Calculations on orthorhombic Ru$_3$TiO$_8$ [No. 71] ((001) in-plane biaxial strain of +0.8%) with r2SCAN meta-GGA yield a longest O–X distance (X = first-shell neighbor) of 2.023 Å and a strain perpendicular to the (001) plane of -0.404 %.
With DFT-LDA, we obtain for monoclinic Zn$_5$CdO$_6$ [No. 8] ((100) in-plane biaxial strain of +2.4%) a longest O–X distance (X = first-shell neighbor) of 2.171 Å and a strain perpendicular to the (100) plane of -2.292 %.
With DFT (PBE), we obtain for monoclinic ordered Ga$_{1.5}$Al$_{0.5}$O$_3$ [No. 8] ([010] axis strained uniaxially by +0.8%) a longest O–X distance (X = first-shell neighbor) of 2.109 Å and an average lateral strain of -0.197 %.
Calculations on monoclinic NbYO$_4$ [No. 13] ((010) in-plane biaxial strain of -1.5%) with DFT (PBE) yield a longest O–X distance (X = first-shell neighbor) of 1.972 Å and a strain perpendicular to the (010) plane of 1.560 %.
Calculations on SnSiO4 [C2] (+1.5% biaxial strain in the (100) plane) with DFT (PBE) yield a longest O–X distance (X = first-shell neighbor) of 1.980 Å and a strain perpendicular to the (100) plane of -0.682 %.
With r2SCAN meta-GGA, we obtain for HfVO4 [Pc] (-3% biaxial strain in the (001) plane) a longest O–X distance (X = first-shell neighbor) of 2.238 Å and a strain perpendicular to the (001) plane of 2.831 %.
With DFT (PBEsol), we obtain for monoclinic AlInO$_3$ [No. 8] ((001) in-plane biaxial strain of -3%) a longest O–X distance (X = first-shell neighbor) of 2.194 Å and a strain perpendicular to the (001) plane of 1.575 %.
Calculations on rhombohedral AlLuO$_3$ [No. 160] ((0001) in-plane biaxial strain of -3%) with DFT (PBE) (remark: doubtful) yield a longest O–X distance (X = first-shell neighbor) of 1.914 Å.
With DFT-LDA, we obtain for orthorhombic CoKO$_2$ [No. 67] ((001) in-plane biaxial strain of +3%) a longest O–X distance (X = first-shell neighbor) of 2.010 Å and a strain perpendicular to the (001) plane of -2.270 %.
Calculations on monoclinic WTiZnO$_6$ [No. 8] ([100] axis strained uniaxially by +2%) with DFT-LDA yield a longest O–X distance (X = first-shell neighbor) of 2.147 Å and an average lateral strain of -0.620 %.
Calculations on monoclinic YLa$_5$O$_9$ [No. 8] ((010) in-plane biaxial strain of -3.6%) with DFT (PBEsol) yield a longest O–X distance (X = first-shell neighbor) of 3.135 Å and a strain perpendicular to the (010) plane of 3.784 %.
Calculations on orthorhombic ordered Sn$_{0.75}$Si$_{0.25}$O$_2$ [No. 65] ([001] axis strained uniaxially by +2%) with DFT (PBE) yield a longest O–X distance (X = first-shell neighbor) of 2.084 Å and an average lateral strain of -0.685 %.